First-principles data

When boron suboxide (space group R$\bar{3}$m) (uniaxial [0001] strain of -1.5%) is calculated with r2SCAN, the computed E$_{gap}$ is 2.14 eV.

When an atomically thin sheet of cadmium(II) fluoride is calculated with PBE, the mean 2D Young's modulus is 37.63 N/m.

We ran PBE0@PBE on an atomically thin sheet of W$_{4}$S$_{3}$O$_{5}$ and found that its computed E$_{gap}$ is 2.84 eV.

When gallium antimonide is calculated with r2SCAN, the crystal density is 5.517 g/cm³, the average nearest-neighbor distance ⟨d$_{NN}$⟩ is 2.655 angstrom, the unit cell dimension a is 6.132 angstrom and the mean bond length between the Ga site and its 4 nearest neighbours is 2.655 angstrom. As measured, GaSb (F-43m) has a density of 5.6 g/cm³ (zincblende, 300 K) and a = 6.1 Å (zincblende, 298 K).

When AgAlMo2O8 (space group P2) (-4.5% biaxial strain in the (001) plane, other dimensions held) is calculated with PBE, the average nearest-neighbor distance ⟨d$_{NN}$⟩ is 1.850 angstrom, the shortest bond length from Ag to its first coordination sphere is 2.116 angstrom and the largest Ag–ligand distance in the first coordination shell is 2.228 angstrom.

We ran PBE+U on CaZn3Cr4O12 (space group Im-3) and found that its total magnetic moment per atom is 0.40 μB per atom.

When ZnSnO2 (space group P4mm) (at 6 GPa) is calculated with rev-vdW-DF2 (remark: without LO-TO splitting), the highest phonon wavenumber at q = 0 (without LO–TO splitting) is 530 1/cm.

When indium aluminum phosphide (InAl$_{2}$P$_{3}$) (space group P3m1) is calculated with HSE06@PBE, the computed smallest direct gap is 2.740 eV.